{"compound": "tetragonal AgZr2", "space_group": "I4/mmm, tetragonal", "system": "r2SCAN structure", "method": "HSE06 hybrid DFT", "mean Fermi velocity [×10⁵ m/s]": 5.91}
{"compound": "C15 LaOs2", "system": "r2SCAN structure", "method": "r2SCAN+SOC", "mean Fermi velocity [×10⁵ m/s]": 3.17}
{"compound": "orthorhombic Cd7Sc", "space_group": "Cmcm, orthorhombic", "system": "r2SCAN structure, axes a < c < b", "method": "HSE06 hybrid DFT", "mean Fermi velocity [×10⁵ m/s]": 7.61}
{"compound": "hexagonal Sb3ZnZr5", "space_group": "P63/mcm, hexagonal", "system": "r2SCAN structure", "method": "DFT (PBEsol)", "mean Fermi velocity [×10⁵ m/s]": 3.43}
{"compound": "Nb5GaSn2", "space_group": "I4/mcm", "system": "r2SCAN structure", "method": "r2SCAN+SOC", "mean Fermi velocity [×10⁵ m/s]": 3.48}
{"compound": "LaRh3Si2", "space_group": "Imma", "system": "r2SCAN structure, axes c < a < b", "method": "DFT (PBEsol)", "mean Fermi velocity [×10⁵ m/s]": 5.31}
{"compound": "trigonal In4Li5", "space_group": "P-3m1, trigonal", "system": "r2SCAN structure", "method": "DFT (PBEsol)", "mean Fermi velocity [×10⁵ m/s]": 9.66}
{"compound": "tetragonal Be12Mo", "space_group": "I4/mmm, tetragonal", "system": "r2SCAN structure", "method": "r2SCAN+SOC", "mean Fermi velocity [×10⁵ m/s]": 7.31}
{"compound": "SrAu5", "space_group": "P6/mmm", "system": "r2SCAN structure", "method": "r2SCAN meta-GGA", "mean Fermi velocity [×10⁵ m/s]": 10.2}
{"compound": "cubic Ga2Ni6Y3", "space_group": "Im-3m, cubic", "system": "r2SCAN structure", "method": "HSE06 hybrid DFT", "mean Fermi velocity [×10⁵ m/s]": 3.00}
{"compound": "NaTl-type GaLi", "system": "r2SCAN structure", "method": "r2SCAN meta-GGA", "mean Fermi velocity [×10⁵ m/s]": 6.87}
{"compound": "orthorhombic AlAuY", "space_group": "Pnma, orthorhombic", "system": "r2SCAN structure, axes b < a < c", "method": "r2SCAN+SOC", "mean Fermi velocity [×10⁵ m/s]": 4.37}
{"compound": "orthorhombic Sr3Tl5", "space_group": "Cmcm, orthorhombic", "system": "r2SCAN structure, axes b < a < c", "method": "r2SCAN meta-GGA", "mean Fermi velocity [×10⁵ m/s]": 4.73}
{"compound": "Mg3FeAl9Si5", "space_group": "P-62m", "system": "r2SCAN structure", "method": "LAK", "mean Fermi velocity [×10⁵ m/s]": 5.64}
{"compound": "orthorhombic scandium monogermanide", "space_group": "Cmcm, orthorhombic", "system": "r2SCAN structure, axes c < a < b", "method": "r2SCAN meta-GGA", "mean Fermi velocity [×10⁵ m/s]": 5.13}
{"compound": "monoclinic Ca4Pd4Si3", "space_group": "C2/c, monoclinic", "system": "r2SCAN structure, axes b < c < a", "method": "r2SCAN meta-GGA", "mean Fermi velocity [×10⁵ m/s]": 4.20}
{"compound": "cubic Al2CTa3", "space_group": "P4132, cubic", "system": "r2SCAN structure", "method": "r2SCAN+SOC", "mean Fermi velocity [×10⁵ m/s]": 2.95}
{"compound": "orthorhombic CoPZr", "space_group": "Pnma, orthorhombic", "system": "r2SCAN structure, axes b < a < c", "method": "r2SCAN meta-GGA", "mean Fermi velocity [×10⁵ m/s]": 2.52}
{"compound": "orthorhombic nickel digermanide", "space_group": "Cmce, orthorhombic", "system": "r2SCAN structure, axes c < b < a", "method": "r2SCAN+SOC", "mean Fermi velocity [×10⁵ m/s]": 7.09}
{"compound": "cubic Ga12PtY4", "space_group": "Im-3m, cubic", "system": "r2SCAN structure", "method": "HSE06 hybrid DFT", "mean Fermi velocity [×10⁵ m/s]": 7.68}
{"compound": "monoclinic CaPdSi", "space_group": "P21/c, monoclinic", "system": "r2SCAN structure, axes b < a < c", "method": "LAK", "mean Fermi velocity [×10⁵ m/s]": 4.43}
{"compound": "tetragonal CaGe2Ir2", "space_group": "I4/mmm, tetragonal", "system": "r2SCAN structure", "method": "r2SCAN+SOC", "mean Fermi velocity [×10⁵ m/s]": 7.04}
{"compound": "rock-salt tantalum carbide", "system": "r2SCAN structure", "method": "DFT (PBEsol)", "mean Fermi velocity [×10⁵ m/s]": 9.64}
{"compound": "HfVP", "space_group": "Pnma", "system": "r2SCAN structure, axes b < a < c", "method": "r2SCAN+SOC", "mean Fermi velocity [×10⁵ m/s]": 3.33}
{"compound": "covellite copper(II) sulfide", "system": "r2SCAN structure", "method": "LAK", "mean Fermi velocity [×10⁵ m/s]": 5.10}
{"compound": "CrB-type CaSi", "space_group": "Cmcm", "system": "r2SCAN structure, axes c < a < b", "method": "DFT (PBEsol)", "mean Fermi velocity [×10⁵ m/s]": 4.41}
{"compound": "YZn3", "space_group": "Pnma", "system": "r2SCAN structure, axes b < a < c", "method": "DFT (PBEsol)", "mean Fermi velocity [×10⁵ m/s]": 4.61}
{"compound": "orthorhombic Ca2MgPt2", "space_group": "Immm, orthorhombic", "system": "r2SCAN structure, axes a < b < c", "method": "HSE06 hybrid DFT", "mean Fermi velocity [×10⁵ m/s]": 8.73}
{"compound": "NiAs-type BiRh", "system": "r2SCAN structure", "method": "LAK", "remark": "the lattice has imaginary phonons at 295 K in one or more functionals", "mean Fermi velocity [×10⁵ m/s]": 8.16}
{"compound": "YZnSn", "space_group": "P63/mmc", "system": "r2SCAN structure", "method": "DFT (PBEsol)", "mean Fermi velocity [×10⁵ m/s]": 5.46}
{"compound": "orthorhombic AuNaSn", "space_group": "Pnma, orthorhombic", "system": "r2SCAN structure, axes b < a < c", "method": "LAK", "mean Fermi velocity [×10⁵ m/s]": 8.29}
{"compound": "Sc5Re2C7", "space_group": "Cmmm", "system": "r2SCAN structure, axes c < a < b", "method": "DFT (PBEsol)", "mean Fermi velocity [×10⁵ m/s]": 4.70}